{"formula": "GeSbTe3", "sg": "P21/m", "xc": "r2SCAN+rVV10", "layer thickness between outermost nuclei [Å]": 7.31, "layer spacing in the crystal [Å]": 10.44, "shortest contact between layers [Å]": 3.93}
{"formula": "SnS", "sg": "P-1", "xc": "r2SCAN+rVV10", "layer thickness between outermost nuclei [Å]": 2.91, "layer spacing in the crystal [Å]": 5.75, "shortest contact between layers [Å]": 3.46}